Calculations on a 2D form of MgI2 with GGA-PBEsol yield a formation energy per atom of -1.27 eV per atom.
With PET-MAD-S 1.6 (machine-learned potential), we obtain for Mg2Cd4ZnSe7 (space group R3m) a formation energy per atom of -0.97 eV per atom.